Computed values

We ran rigid-ion Morse (force field) on orthorhombic Ba6ScAl3O12 (#38) and found that its highest zone-centre vibration of the computed cell is 767.6 cm⁻¹.
When cubic BaCaCoWO6 (#216) is calculated with PET-OMat-S (machine-learned potential), the highest zone-centre vibration of the computed cell is 797.8 cm⁻¹.
When orthorhombic Ru2Cu3Pt5Al4 (#38) is calculated with MACE-MPA-0 (machine-learned potential), the highest zone-centre vibration of the computed cell is 299.1 cm⁻¹ and the energy of mixing from RuCu4Al2 and RuPt4Al2 in the I4mm structure is -115.6 meV/atom.
When cubic Zr4Au4AlGa3 (#215) is calculated with r2SCAN+D3(BJ)-ATM, the highest zone-centre vibration of the computed cell is 293.2 cm⁻¹ and the energy of mixing from ZrAuGa and ZrAuAl in the F-43m structure is -0.314 meV/atom.
We ran PET-OMAD-S (machine-learned potential) on Sn6Se2S3 (C2) and found that its highest zone-centre vibration of the computed cell is 209.4 cm⁻¹.
When tetragonal Ca8SnPbO10 (#75) is calculated with SevenNet-0 (machine-learned potential), the highest zone-centre vibration of the computed cell is 410.6 cm⁻¹ and the energy of mixing from Ca4PbO5 and Ca4SnO5 in the I4 structure is 0.911 meV/atom.
When a sheet of tungsten difluoride dioxide is calculated with r2SCAN (remark: doubtful), the highest zone-centre vibration of the computed cell is 971.8 cm⁻¹.
We ran SevenNet-0 (machine-learned potential) on KNi2TeSe (Cmcm) and found that its highest zone-centre vibration of the computed cell is 257.5 cm⁻¹.
When cubic Sr2UNiO6 (#225) is calculated with HSE06 (remark: doubtful), the highest zone-centre vibration of the computed cell is 816.6 cm⁻¹, the Poisson's ratio (Hill average) is 0.317, the longitudinal speed of sound in a polycrystal is 5.463 km/s, the transverse speed of sound in a polycrystal is 2.829 km/s and the elastic Debye temperature is 394.4 K.
When tetragonal YBiNb2O8 (#82) is calculated with SevenNet-0 (machine-learned potential), the highest zone-centre vibration of the computed cell is 748.7 cm⁻¹ and the energy of mixing from BiNbO4 and YNbO4 in the I41/a structure is 2.163 meV/atom.
When InScAl2O6 (Cm) is calculated with MACE-MPA-0 (machine-learned potential), the highest zone-centre vibration of the computed cell is 715.6 cm⁻¹.
When rhombohedral MnSc2FeO6 (#148) is calculated with CHGNet 0.3.0 (machine-learned potential) (remark: not the ground state), the highest zone-centre vibration of the computed cell is 487.4 cm⁻¹.
We ran PET-OMat-S (machine-learned potential) on Na4C4P3N (Fmm2) and found that its highest zone-centre vibration of the computed cell is 2098 cm⁻¹.
We ran SevenNet-l3i5 (machine-learned potential) on Y3Au3Ag3In2Ga (Imm2) and found that its highest zone-centre vibration of the computed cell is 161.8 cm⁻¹.
We ran PET-OMat-S (machine-learned potential) on orthorhombic Ti6Cu4InPb5 (#38) and found that its highest zone-centre vibration of the computed cell is 211.1 cm⁻¹.
When monoclinic Mo4Ru6CoNi (#8) is calculated with SevenNet-0 (machine-learned potential), the highest zone-centre vibration of the computed cell is 280.8 cm⁻¹ and the energy of mixing from Mo2Ru3Ni and Mo2Ru3Co in the P3m1 structure is -1.594 meV/atom.
We ran MACE-MPA-0 (machine-learned potential) on CaMgY2O8 (Cm) and found that its highest zone-centre vibration of the computed cell is 999.3 cm⁻¹ and its energy of mixing from CaYO4 and MgYO4 in the Cm structure is -9.608 meV/atom.
We ran PET-OMAD-S (machine-learned potential) on tetragonal SnCdHg2S4 (#82) and found that its highest zone-centre vibration of the computed cell is 268.9 cm⁻¹.
We ran PET-OMAD-S (machine-learned potential) on monoclinic Mg15Rh3Cu2Hg (#12) and found that its highest zone-centre vibration of the computed cell is 332.5 cm⁻¹ and its energy of mixing from Mg5RhCu and Mg5RhHg in the P4/mmm structure is 0.679 meV/atom.
When CoPd2GeSb7 (P1) is calculated with PET-OMat-S (machine-learned potential), the highest zone-centre vibration of the computed cell is 247.6 cm⁻¹.
When orthorhombic UNi3Pt2 (#44) is calculated with MACE-MPA-0 (machine-learned potential), the highest zone-centre vibration of the computed cell is 299.3 cm⁻¹ and the energy of mixing from UPt5 and UNi5 in the F-43m structure is -6.794 meV/atom.
We ran MACE-MPA-0 (machine-learned potential) on trigonal BaSr2V3O9 (#164) and found that its highest zone-centre vibration of the computed cell is 569.0 cm⁻¹.
We ran PET-MAD-S 1.6 (machine-learned potential) on Na2AgTl3S6 (C2/m) and found that its highest zone-centre vibration of the computed cell is 265.9 cm⁻¹.
We ran PET-MAD-S 1.6 (machine-learned potential) on monoclinic Ag8SbAs2 (#12) and found that its highest zone-centre vibration of the computed cell is 202.1 cm⁻¹.
When monoclinic Sc2Mn3ZnCd3 (#8) is calculated with SevenNet-0 (machine-learned potential), the highest zone-centre vibration of the computed cell is 207.1 cm⁻¹ and the energy of mixing from Sc2Mn3Zn4 and Sc2Mn3Cd4 in the Fmmm structure is 9.102 meV/atom.
When orthorhombic HfZr3Ti4As4 (#38) is calculated with PET-OMAD-S (machine-learned potential), the highest zone-centre vibration of the computed cell is 328.1 cm⁻¹ and the energy of mixing from ZrTiAs and HfTiAs in the I4/mmm structure is 0.067 meV/atom.
We ran MEAM (force field) on hexagonal MnFe5 (#191) and found that its highest zone-centre vibration of the computed cell is 267.3 cm⁻¹.
We ran MACE-MPA-0 (machine-learned potential) on tetragonal BaPb3Cu4Te8 (#107) and found that its highest zone-centre vibration of the computed cell is 157.9 cm⁻¹.
When SnGe3SSe3 (Pm) is calculated with PBEsol, the highest zone-centre vibration of the computed cell is 199.3 cm⁻¹.
When orthorhombic Mo8Co5Ir3 (#42) is calculated with SevenNet-0 (machine-learned potential), the highest zone-centre vibration of the computed cell is 223.8 cm⁻¹ and the energy of mixing from MoIr and MoCo in the Pmma structure is 14.98 meV/atom.
We ran PET-OMat-S (machine-learned potential) on tetragonal Sn7GeS2Se4Te2 (#107) and found that its highest zone-centre vibration of the computed cell is 212.9 cm⁻¹.
We ran PET-OMat-S (machine-learned potential) on Co3Si2Ge (P-3m1) and found that its highest zone-centre vibration of the computed cell is 312.0 cm⁻¹.